DFT results

Al3Nb (space group No. 139), vacancy-mediated tantalum diffusion, on Al's site, paired with a vacancy of Al by PBEsol on r2SCAN geometries (remark: not checked against measurements) -> impurity–vacancy binding energy (positive if attractive) 0.41 eV
AlCTi2 (space group No. 194), vacancy-mediated tungsten diffusion, starting from W on Al's site and a vacancy of Al, whose lowest pair has W moved to Ti's site by r2SCAN meta-GGA (remark: not checked against measurements; the host rearranges differently round the pair and the lone vacancy) -> impurity–vacancy binding energy (positive if attractive) 0.53 eV